Simulation summary

Q: What does LDA give for Nb1 Pt1 Se1 Sn2 Te7 in Pm, No. 6 (remark: doubtful: it includes the strain energy of another functional's geometry)?
A: The energy of mixing from NbSn2PtTe8 and NbSn2PtSe8 in the P2/m structure is 8.437 meV/atom.